DFT results

At the PBEsol level, LaIr2Zn2B (space group P4/mmm) (remark: without LO-TO splitting) shows a highest-frequency Γ mode without LO–TO splitting of 653 cm⁻¹.